## gallium aluminum selenide (GaAl2Se3) (space group C2/m)
r2SCAN+D3(BJ) results
calculated bandgap energy: 2.10 eV